{"formula": "Pb2Mg2As2O8ClF", "sg": "C2", "xc": "SCAN+rVV10", "remark": "doubtful: it includes the strain energy of another functional's geometry", "excess enthalpy over a mechanical mixture of C2/c PbMgAsO4F and C2/c PbMgAsO4Cl [meV/atom]": 10.32}